DFT results

When the gas-phase dissociative electron attachment e⁻ + Ir(CO)(CNMe) → Ir(CO) + CNMe⁻ (as loosely held pieces) (CNMe: methyl isocyanide) is calculated with CCSD(T)//ωB97X-D3(BJ) (remark: not checked against measurements), the 0 K thermochemical threshold energy is 2.44 eV.

We ran ωB97M-V//ωB97X-D3(BJ) on the gas-phase ion-pair formation e⁻ + GeMe3(NMe2) → GeMe3⁺ + NMe2⁻ + e⁻ (remark: not checked against measurements) and found that its 0 K thermochemical threshold energy is 9.00 eV.

We ran CCSD(T)//ωB97X-D3(BJ) on the gas-phase dissociative electron attachment e⁻ + Ru(allyl) → Ru⁻ + allyl (remark: not checked against measurements; some of this molecule's thresholds have a large triples correction; an atom's spin-orbit lowering may be too small) and found that its 0 K thermochemical threshold energy is 1.80 eV.

We ran r²SCAN-D4//ωB97X-D3(BJ) on the electron-induced heterolytic cleavage SO2H2 → HSO2⁺ + H⁻ with isomerization of the cation in the gas phase (remark: not checked against measurements) and found that its 0 K thermochemical threshold energy is 10.27 eV.

We ran B2GP-PLYP-D3(BJ)//ωB97X-D3(BJ) on the gas-phase dissociative ionization e⁻ + SiH(NEt2)2 → SiH(NEt2) + NEt2⁺ (rearranged) + 2 e⁻ (remark: not checked against measurements) and found that its 0 K thermochemical threshold energy is 7.27 eV.

We ran r²SCAN-D4//ωB97X-D3(BJ) on the gas-phase dissociative electron attachment e⁻ + BH(OMe)2 → B(OMe)2⁻ + H (remark: not checked against measurements) and found that its 0 K thermochemical threshold energy is 4.06 eV.

We ran CCSD(T)//ωB97X-D3(BJ) on gas-phase negative ion formation via e⁻ + CHF2OCH3 → CHF2OCH2⁻ + H (parent molecule: difluoromethyl methyl ether) (remark: not checked against measurements) and found that its 0 K thermochemical threshold energy is 3.46 eV.

When dissociative ionization of gas-phase Al(GeH3)Cl2 by electron impact to give Al(GeH3)Cl⁺ + Cl + 2e⁻ is calculated with r²SCAN-D4//ωB97X-D3(BJ) (remark: not checked against measurements), the 0 K thermochemical threshold energy is 11.85 eV.

We ran B2GP-PLYP-D3(BJ)//ωB97X-D3(BJ) on the gas-phase reaction e + WOF4(AsH3) → WF4(AsH3) + O⁺ + 2e (remark: not checked against measurements) and found that its 0 K thermochemical threshold energy is 21.08 eV.

We ran CCSD(T)//ωB97X-D3(BJ) on the gas-phase dissociative ionization e⁻ + SiH2Me2 → SiH2Me + CH3⁺ + 2 e⁻ (remark: not checked against measurements) and found that its 0 K thermochemical threshold energy is 13.62 eV.

When the gas-phase ion-pair formation e⁻ + CF3SO3H → CF3SO2⁺ (as loosely held pieces) + OH⁻ + e⁻ (parent molecule: trifluoromethanesulfonic acid) is calculated with CCSD(T)//ωB97X-D3(BJ) (remark: not checked against measurements), the 0 K thermochemical threshold energy is 11.42 eV.

When the gas-phase dissociative electron attachment e⁻ + RhCp(py) → RhCp⁻ + pyridine (py: pyridine) is calculated with ωB97M-V//ωB97X-D3(BJ) (remark: not checked against measurements), the 0 K thermochemical threshold energy is 1.38 eV.

We ran PBE0-D3(BJ)//ωB97X-D3(BJ) on the gas-phase dissociative electron attachment e⁻ + TaCl4(SMe) → TaCl4 + SMe⁻ (remark: not checked against measurements) and found that its 0 K thermochemical threshold energy is 1.04 eV.

We ran PBE0-D3(BJ)//ωB97X-D3(BJ) on the gas-phase dissociative ionization e⁻ + C2F5CH=CH2 → C2F5⁺ + C2H3 + 2 e⁻ (parent molecule: 3,3,4,4,4-pentafluoro-1-butene) and found that its 0 K thermochemical threshold energy is 13.65 eV.

When the loss of Cl⁻ from MgCl(NH2) on gas-phase electron attachment to leave neutral Mg(NH2) is calculated with r²SCAN-D4//ωB97X-D3(BJ) (remark: not checked against measurements), the 0 K thermochemical threshold energy is 1.22 eV.

When the gas-phase dissociative ionization e⁻ + TiCpBr → TiBr⁺ + Cp + 2 e⁻ is calculated with B2GP-PLYP-D3(BJ)//ωB97X-D3(BJ) (remark: not checked against measurements), the 0 K thermochemical threshold energy is 11.67 eV.

When the gas-phase dissociative ionization e⁻ + FeBr2(CO) → FeBr(CO)⁺ + Br + 2 e⁻ is calculated with PBE0-D3(BJ)//ωB97X-D3(BJ) (remark: not checked against measurements), the 0 K thermochemical threshold energy is 11.11 eV.

When OH⁻ formation via the gas-phase ion-pair process W(OH) + e → OH⁻ + W⁺ + e is calculated with PBE0-D3(BJ)//ωB97X-D3(BJ) (remark: not checked against measurements; a ground state's spin is unsure), the 0 K thermochemical threshold energy is 10.31 eV.

We ran B2GP-PLYP-D3(BJ)//ωB97X-D3(BJ) on the gas-phase ion-pair formation e⁻ + Ge(OH)(OiPr) → Ge(OiPr)⁺ + OH⁻ + e⁻ (remark: not checked against measurements) and found that its 0 K thermochemical threshold energy is 8.97 eV.

We ran B2GP-PLYP-D3(BJ)//ωB97X-D3(BJ) on the gas-phase dissociative ionization e⁻ + InF3(PMe3) → InF2(PMe3)⁺ + F + 2 e⁻ (remark: not checked against measurements) and found that its 0 K thermochemical threshold energy is 11.39 eV.

We ran r²SCAN-D4//ωB97X-D3(BJ) on the gas-phase ion-pair formation e⁻ + SnH3(tBu) → SnH2(tBu)⁺ + H⁻ + e⁻ (remark: not checked against measurements) and found that its 0 K thermochemical threshold energy is 9.33 eV.

When the gas-phase ion-pair formation e⁻ + AlMe2(OPh) → AlMe(OPh)⁺ (rearranged) + CH3⁻ + e⁻ is calculated with PBE0-D3(BJ)//ωB97X-D3(BJ) (remark: not checked against measurements), the 0 K thermochemical threshold energy is 9.81 eV.

When the gas-phase dissociative ionization e⁻ + Ti(OiPr)4 → Ti(OiPr)3 + OiPr⁺ (rearranged) + 2 e⁻ is calculated with ωB97M-V//ωB97X-D3(BJ) (remark: not checked against measurements), the 0 K thermochemical threshold energy is 9.59 eV.

We ran PBE0-D3(BJ)//ωB97X-D3(BJ) on the gas-phase dissociative electron attachment e⁻ + MoEt → Mo⁻ + C2H5 (remark: not checked against measurements) and found that its 0 K thermochemical threshold energy is 1.47 eV.